ordered Hf0.25Ti0.75Si [Pm], ordered, space group Pm, 40% unlike pairs / r2SCAN meta-GGA / density 5.880 g/cm³ / mean distance to the nearest neighbour 2.500 Å
LiPt [Pm-3m] / WC (remark: doubtful) / mean Fermi velocity 9.491 10⁵ m/s
BaTiO3 (BTO) [Pm-3m], in the SrTiO3 lattice / PBEsol0 / calculated smallest direct gap 4.014 eV; vs experimental value: unstrained BaTiO3 (Pm-3m): band gap = 3.41 eV (thermal gap from high-temperature equilibrium conductivity (above 600 C), conductivity minimum vs PO2)
WTe2 (tungsten ditelluride), two-dimensional crystal / r2SCAN meta-GGA / calculated band gap 1.13 eV
nitratine (sodium nitrate) [R-3c], applied [0001]–[11-20] shear of +2.25% / DFT-LDA (remark: doubtful) / hole mass (harmonic mean over directions) 6.562 m_e
PbO, sheet / DFT-LDA / electron affinity 2.37 eV
ε-GaTe [P-6m2] / GW (G₀W₀@PBEsol) / calculated band gap 0.83 eV; vs experimental value: GaTe (monoclinic, C2/m): band gap = 1.7 eV
HfSnGe2O8 [Cm] / DFT (PBE) / mean distance from the Sn site to its 6 nearest neighbours 2.080 Å